crystal & space group & case & functional & remark & result \\
\hline
2H-WS$_{2}$ & P6$_{3}$/mmc, no. 194 & Va$_\text{W}$-Va$_\text{W}$ associate, 2H polytype, experimental lattice constants, charge state 0 & DFT (r2SCAN) & such values missed their lab check, which had only other elements & S 2p XPS binding energy shift from the pristine host (initial-state approximation, one atom 4.1 Å away from the defect center) -0.51 eV; W 4f XPS binding energy shift from the pristine host (initial-state approximation, one atom 4.5 Å away from the defect center) 0.18 eV; W 4f XPS binding energy shift from the pristine host (initial-state approximation, one atom 4.6 Å away from the defect center) 0.14 eV; W 4f XPS binding energy shift from the pristine host (initial-state approximation, one atom 5.0 Å away from the defect center) 0.23 eV \\
2H-MoS2 & P63/mmc & Ti on Mo's site, 2H polytype, at the measured lattice, charge -2 & DFT (r2SCAN) & such values missed their lab check, which had only other elements & S 2p ΔBE (initial state, defective minus perfect crystal, 6-atom average at 2.4 Å from the defect center) -1.34 eV; Mo 3d ΔBE (initial state, defective minus perfect crystal, 6-atom average at 3.2 Å from the defect center) -0.96 eV; S 2p ΔBE (initial state, defective minus perfect crystal, 3-atom average at 4.0 Å from the defect center) -0.77 eV \\